| crystal | case | theory | remark | nuclear quadrupole coupling constant C_Q of ⁶⁷Zn [MHz] | quadrupolar asymmetry |
|---|---|---|---|---|---|
| a-InGaZnO4 | Zn atom (with a share of the trapped electrons; neighbours O at 1.99, 2.04, 2.04 and 2.19 Å; nearest metal In at 2.67 Å; 2.19 Å from the defect) at an O vacancy holding one H (charge -1; as H on metal; the missing O was bonded to 2 In, 1 Ga and 1 Zn; nearest metals In at 2.1 Å, Ga at 2.1 Å, Zn at 2.2 Å, In at 2.3 Å and Zn at 3.3 Å) | r2SCAN | such values missed their lab check; a learned potential made the glass; it may ionize in a larger cell; metals trap two of the electrons, and in HSE06 such forms are almost never as stable as charge +1 | 9.0 | 0.34 |